- interstitial O near the interface of SiO2 on Si(001), 0.4 Å into the Si from interface 1, bonded to 2 Si at charge +2, bonded to 2 Si at charge -2: HSE06 hybrid DFT (remark: one site in one model; one charge is only metastable; includes a wider rearrangement of the stack; its rebonding leaves an atom further out short of a bond; the defect moves or rebonds away from this site; this method missed its lab check; includes rebonding) optical (vertical) transition level ε_opt(-1→0) above the valence band edge of Si 0.33 eV, E(q = 0, geometry of q = -1) − E(q = 0, relaxed geometry) 2.97 eV, mass-weighted distortion ΔQ (0/-1) 13.1 amu^½ Å